Computed values

RuRh3 in Pm-3m, neutral Ru vacancy (V_Ru), simulation box of 32 atoms by GGA-PBEsol => electronic DOS in a window of about ±0.4 eV centered on the Fermi energy 1.193 states/eV per atom